Computed values

cubic antiperovskite Ca3GeO (space group Pm-3m), Ti substituting for Ca, 1 in 24 / r2SCAN+D3(BJ)-ATM / net spin moment of the cell 2.03 μB / largest spin moment on one atom 1.402 μB
FeCuBr3I (space group P1, #1), substitutional Se on the Br site (site 2 of 3), 1/12 substitution / r2SCAN+rVV10 (remark: doubtful) / net spin moment of the cell 1 μB
wolframite indium niobate, substitutional Cu on the In site, doped with 25% copper / PBEsol / net spin moment of the cell 2 μB / largest spin moment on one atom 0.908 μB
Ni14MnAs (space group P4/mmm, #123), neutral Ni monovacancy (site 5 of 5), 32 atoms/cell / HSE06 / net spin moment of the cell 28.04 μB / largest spin moment on one atom 3.996 μB
zirconium trisulfide (space group P21/m, #11), substitutional Mn on the S site (site 1 of 3), 1/24 substitution / AK13 (remark: doubtful: the moment doesn't fit the electron count, so bands are partly filled on this k-mesh) / net spin moment of the cell 4.335 μB / largest spin moment on one atom 4.363 μB
LiNbO3-type ULiO3, substitutional Na on the Li site, 1/8 substitution / PBEsol / net spin moment of the cell 8 μB / largest spin moment on one atom 0.848 μB
BiAgCaSr (space group F-43m, #216), substitutional Cd on the Ag site, 1/8 substitution / r2SCANh (remark: doubtful) / net spin moment of the cell 1 μB
ZnCd5Se6 (space group P3m1, #156), neutral Zn antisite on the Se site (site 5 of 6), 36 atoms/cell / r²SCAN / net spin moment of the cell 1.924 μB / largest spin moment on one atom 0.208 μB
selenium disulfide (space group P1, #1), substitutional I on the S site (site 1 of 4), doped with 6.25% iodine / PBEsol+SOC / net spin moment of the cell 0.996 μB / largest spin moment on one atom 0.325 μB / largest orbital moment on one atom, in size 0.008 μB
ZrS2Br2, substitutional Sb on the S site (site 1 of 2) in a sheet, doped with 8.33% antimony / WC / net spin moment of the cell 1 μB / largest spin moment on one atom 0.462 μB
DyRbO2 (space group R-3m, #166), substitutional Ca on the Dy site, 1/7 substitution / HSE06 / net spin moment of the cell 31 μB / largest spin moment on one atom 4.995 μB
Al2In5As7 (space group I-4m2, #119), substitutional Cd on the In site (site 3 of 3), 1/10 substitution / TASK (remark: doubtful: the moment doesn't fit the electron count, so bands are partly filled on this k-mesh) / net spin moment of the cell 0.521 μB / largest spin moment on one atom 0.059 μB
Sr2HfSnO6 (space group P21/c), neutral Sr vacancy, 40-atom cell / r²SCAN / net spin moment of the cell 2 μB / largest spin moment on one atom 0.180 μB
orthorhombic lanthanum yttrium oxide, substitutional H on the O site (4-fold site), 1/24 substitution / AM05 / net spin moment of the cell 1 μB / largest spin moment on one atom 0.252 μB
Ta3TiO6 (space group R-3, #148), substitutional P on the O site (4-fold site), 1/24 substitution / r²SCAN (remark: doubtful: the moment doesn't fit the electron count, so bands are partly filled on this k-mesh) / net spin moment of the cell 0.778 μB / largest spin moment on one atom 0.058 μB
tritin tetroxide (space group P21/c, #14), substitutional Ir on the Sn site (6-fold site), 1/12 substitution / r2SCAN+rVV10 / net spin moment of the cell 1 μB / largest spin moment on one atom 0.554 μB
Ba2V3O9 (space group P21), Mo substituting for V (site 2 of 3), 1 in 6 / PBEsol / net spin moment of the cell 3 μB / largest spin moment on one atom 1.118 μB
VCrP2O8F2 (space group P-1, #2), neutral Cr antisite on the P site, 28 atoms/cell / r²SCAN / net spin moment of the cell 7 μB / largest spin moment on one atom 2.462 μB
Sc5In2GaN8 (space group Cm), neutral In vacancy (site 2 of 2), 32-atom cell / HLE16 (remark: doubtful) / net spin moment of the cell 2.997 μB
ordered Rb0.5K0.5SbS2 (space group C2, #5), substitutional Sn on the Sb site (site 2 of 2), 1/8 substitution / PBEsol / net spin moment of the cell 1 μB / largest spin moment on one atom 0.163 μB
TlKI2 (space group R-3m, #166), substitutional Cd on the Tl site, 1/7 substitution / rVV10 / net spin moment of the cell 0.997 μB / largest spin moment on one atom 0.299 μB
IrMgNaH6 (space group F-43m, #216), substitutional Mn on the Ir site, 1/4 substitution / MS-PBEl / net spin moment of the cell 2 μB / largest spin moment on one atom 2.063 μB
U4Te3O4 (space group I4/mmm, #139), substitutional N on the O site, doped with 25% nitrogen / HSE06 / net spin moment of the cell 9 μB / largest spin moment on one atom 2.602 μB
RuYKH6 (space group F-43m, #216), neutral Y monovacancy, 72 atoms/cell / r²SCAN / net spin moment of the cell 3 μB / largest spin moment on one atom 0.366 μB